ωB97M-V/C-PCM//B3LYP-D4 run on HF-mediated Al–O bond scission in the Al₂O₃ model cluster AlF₂(H₂O)-OAl(OH)₂(H₂O) in water, 3 extra explicit H2O, [etchant] = 1 M, incoming ligand coordinates to the metal first (remark: this method missed its lab check; the change with temperature is unreliable; the metal has fewer neighbors than in many solids, so may react far more easily than its film; the metal may hold too few waters; ωB97M-V's barriers on metals are below measured ones; forms with a further bridge, which can be much lower, were left out) finished: log10 of the Eyring rate per bond in s⁻¹ (80 °C, 1 mol/L of etchant) = 8.0
LC-ωPBE-D3(BJ)/SMD//B3LYP-D4 run on cleavage of the Si–Ge bond by aqueous HF₂⁻ in the Si(GeH₃)(OH)₂-GeH₃ cluster model of SiGe, 4 additional explicit water molecules, 1 M etchant, associative mechanism (remark: this method missed its lab check; the change with temperature is unreliable; ωB97M-V's barriers for Ge and SiGe are far above those from measured etch rates) finished: log10 of the Eyring rate per bond in s⁻¹ (80 °C, 1 mol/L of etchant) = 3.3
PBE0-D3(BJ)/SMD//B3LYP-D4 run on hydrolytic Si–N bond cleavage in the silicon nitride model cluster SiF₃–N(SiH₃)₂ by water with CH₃COOH assistance in the aqueous phase, 3 additional explicit water molecules, 1 M etchant, associative mechanism (remark: this method missed its lab check; the change with temperature is unreliable; ωB97M-V's Si-N barriers are far below those from measured etch rates) finished: log10 of the Eyring rate per bond in s⁻¹ (80 °C, 1 mol/L of etchant) = 5.0
r2SCAN-D4/SMD//B3LYP-D4 run on attack of HF(aq) that breaks the Si–N bond of SiF₃-N(SiH₃)₂ (a cluster representing silicon nitride), 4 additional explicit water molecules, 1 M etchant, associative mechanism (remark: this method missed its lab check; the change with temperature is unreliable; rough, as its top isn't a saddle; ωB97M-V's Si-N barriers are far below those from measured etch rates) finished: log10 of the Eyring rate per bond in s⁻¹ (80 °C, 1 mol/L of etchant) = 6.6